Calculated properties

Within r2SCAN, the point defect Ce_Sc in ScAl7N8 [Cm] (chemically ordered alloy) is found to have a d_NN(Ce–N) at q = 0 of 2.21 Å, a displacement of Ce from the lattice site in charge state 0 of 0.05 Å, a d_NN(Ce–N) at q = -1 of 2.24 Å and a displacement of Ce from the lattice site in charge state -1 of 0.09 Å.